DFT results

r2SCAN+rVV10 run on AgIn3As2S2 [P-4m2] finished: volumetric mass density = 5.29 g/cc, E_compound − E_competing phases = 42 meV/atom, energy of cohesion = 3.36 eV/atom
r2SCAN meta-GGA run on TiAl3 [I4/mmm] finished: volumetric mass density = 3.44 g/cc, E_compound − E_competing phases = -68 meV/atom, energy of cohesion = 4.31 eV/atom, total density of states (TDOS) at EF = 0.31 per eV per atom [experiment: TiAl3 (D0_22, I4/mmm): density 3.45 g/cm³]
r2SCAN meta-GGA run on Nd2Al3Si [Pmm2] finished: volumetric mass density = 4.81 g/cc, E_compound − E_competing phases = 19 meV/atom, total density of states (TDOS) at EF = 0.34 per eV per atom
r2SCAN meta-GGA run on NiBe4Al [F-43m] finished: volumetric mass density = 3.74 g/cc, E_compound − E_competing phases = -31 meV/atom, energy of cohesion = 4.21 eV/atom, total density of states (TDOS) at EF = 0.21 per eV per atom
r2SCAN meta-GGA run on BiMg2O4 [Fd-3m] finished: volumetric mass density = 6.19 g/cc, E_compound − E_competing phases = 59 meV/atom, energy of cohesion = 4.55 eV/atom
r2SCAN meta-GGA run on Ni2GaGe3 [C222_1] finished: volumetric mass density = 7.73 g/cc, E_compound − E_competing phases = 52 meV/atom, energy of cohesion = 4.15 eV/atom, total density of states (TDOS) at EF = 0.23 per eV per atom
r2SCAN+U run on MgFeO(BO3) warwickite finished: volumetric mass density = 3.81 g/cc, E_compound − E_competing phases = 8 meV/atom
r2SCAN meta-GGA run on pyrite-type ZnSe2 finished: volumetric mass density = 5.91 g/cc, E_compound − E_competing phases = 135 meV/atom, energy of cohesion = 2.61 eV/atom
optB86b-vdW run on Nd2BC [C2/m] finished: volumetric mass density = 6.09 g/cc, E_compound − E_competing phases = 1 meV/atom, total density of states (TDOS) at EF = 0.59 per eV per atom
r2SCAN meta-GGA run on Bi-V finished: volumetric mass density = 11.17 g/cc, E_compound − E_competing phases = 228 meV/atom, energy of cohesion = 2.05 eV/atom, total density of states (TDOS) at EF = 0.63 per eV per atom [experiment: Bi (R-3m): cohesive energy 208 kJ/mol (enthalpy of atomization); Bi (rhombohedral A7, R-3m): density 9.803 g/cm³ (298 K)]
r2SCAN+rVV10 run on K2PdF5 [P4/mmm] finished: volumetric mass density = 3.40 g/cc, E_compound − E_competing phases = 37 meV/atom, energy of cohesion = 3.69 eV/atom
r2SCAN+U run on Ti2V2O7 [C2/m] finished: volumetric mass density = 3.86 g/cc, E_compound − E_competing phases = 89 meV/atom
r2SCAN+rVV10 run on As [I-43m] finished: volumetric mass density = 3.94 g/cc, E_compound − E_competing phases = 205 meV/atom, energy of cohesion = 2.86 eV/atom [experiment: As (R-3m): cohesive energy 302.5 kJ/mol, or 3.135 eV per atom (atomisation enthalpy); As (gray, rhombohedral, R-3m): density 5720 kg/m³ (293 K)]
r2SCAN meta-GGA run on AgZnGaTe3 [C222_1] finished: volumetric mass density = 5.78 g/cc, E_compound − E_competing phases = 9 meV/atom, energy of cohesion = 2.74 eV/atom
r2SCAN meta-GGA run on Au2TiAl [Pmmn] finished: volumetric mass density = 11.82 g/cc, energy of cohesion = 4.24 eV/atom, total density of states (TDOS) at EF = 0.399 per eV per atom
r2SCAN+rVV10 run on CrTeCl [P3m1] finished: volumetric mass density = 4.81 g/cc, E_compound − E_competing phases = 19 meV/atom, energy of cohesion = 3.46 eV/atom
r2SCAN meta-GGA run on Sm2RhGe2 [C2/m] finished: volumetric mass density = 8.42 g/cc, E_compound − E_competing phases = -2 meV/atom, total density of states (TDOS) at EF = 0.43 per eV per atom
r2SCAN meta-GGA run on Sc5As4Te [P6_3/mmc] finished: volumetric mass density = 5.05 g/cc, E_compound − E_competing phases = 4 meV/atom, energy of cohesion = 4.97 eV/atom, total density of states (TDOS) at EF = 0.26 per eV per atom
r2SCAN meta-GGA run on Li2Ti3O7 [P21/m] finished: volumetric mass density = 3.43 g/cc, E_compound − E_competing phases = 20 meV/atom, energy of cohesion = 6.16 eV/atom
MS2 run on LiPtBi [F-43m] finished: volumetric mass density = 10.98 g/cc, total density of states (TDOS) at EF = 0.47 per eV per atom
r2SCAN meta-GGA run on Ba8V7O22 [R-3m] finished: volumetric mass density = 5.42 g/cc, E_compound − E_competing phases = 0 meV/atom, energy of cohesion = 6.05 eV/atom
r2SCAN meta-GGA run on Ni3Zn4 [P63/m] finished: volumetric mass density = 8.69 g/cc, E_compound − E_competing phases = 67 meV/atom, energy of cohesion = 3.01 eV/atom, total density of states (TDOS) at EF = 0.48 per eV per atom
r2SCAN meta-GGA run on Fe3Si2 [R-3m] finished: volumetric mass density = 5.85 g/cc, E_compound − E_competing phases = 68 meV/atom, energy of cohesion = 4.85 eV/atom, total density of states (TDOS) at EF = 0.35 per eV per atom
r2SCAN meta-GGA run on FeCoAl [P3m1] finished: volumetric mass density = 6.75 g/cc, E_compound − E_competing phases = 81 meV/atom, energy of cohesion = 4.62 eV/atom, total density of states (TDOS) at EF = 0.58 per eV per atom